Mg3Bi2, (0001) film, about 14 Å thick, with As for the outermost Bi by HSE06 => CBM depth below vacuum 5.0 eV
Sc$_3$RuAl$_2$ in P4/mmm by HSE06 => electronic DOS in a window of about ±0.4 eV centered on the Fermi energy 0.279 states/eV per atom
CaMgCu in P2$_1$/c, tin atom occupying a magnesium lattice site, substitution level 1/8 by mBEEF => electronic DOS in a window of about ±0.4 eV centered on the Fermi energy 0.507 states/eV per atom
IrPtSi$_4$ in Fddd, antimony atom occupying a silicon lattice site, substitution level 1/16 by BLYP (remark: doubtful: it includes the strain energy of another functional's geometry) => energy of substitution 1.1 eV
SnTiNb2S8 in C2 by BEEF-vdW => electronic DOS in a window of about ±0.4 eV centered on the Fermi energy 0.438 states/eV per atom
Fe$_4$RhPt in F-43m, neutral interstitial oxygen, 24-atom simulation cell by HISS (remark: doubtful: the cells may be in different spin or electronic states, so their differences needn't come from the stated change) => electronic DOS in a window of about ±0.4 eV centered on the Fermi energy 0.227 states/eV per atom, spin polarization around the Fermi energy -16.63 %, net μ$_{spin}$ per cell 52.08 Bohr magnetons
PbO in P6$_3$mc by r2SCAN (remark: doubtful: it includes the strain energy of another functional's geometry) => formation energy per atom -1.2 eV/atom [measured: PbO (phase not stated): formation enthalpy -1.135 eV/atom (298 K)]
ordered PbS$_{0.25}$Se$_{0.5}$Te$_{0.25}$ in R3m, neutral lead vacancy (next to 6 Se), 32-atom simulation cell, with respect to the elemental phases by r2SCAN+SOC (remark: doubtful: it includes the strain energy of another functional's geometry) => formation enthalpy 2.1 eV